formula & system & theory & remark & isotropic part of the ¹¹⁵In hyperfine interaction [MHz] & ¹¹⁵In anisotropic HF coupling A$_{aniso}$ (A∥ = A$_{iso}$ + 2A_aniso) [MHz] \\
\hline
bixbyite In$_2$O$_3$ & substitutional gallium impurity at the indium site complexed with a substitutional nitrogen impurity at the oxygen site, charge +2, spin 1/2, on the In site with 6 O at a mean 2.19 Å, about C1 symmetry, nucleus: In with 6 O at 2.13 to 2.34 Å, 3.32 Å from the atom with the most spin & r²SCAN on HSE06 geometries & the isotropic part lacks core polarization & 96.1 & 7.94 \\